r2SCAN+rVV10 run on MgZnAs2 in P21/c finished: atomic volume = 20.5 Å3/atom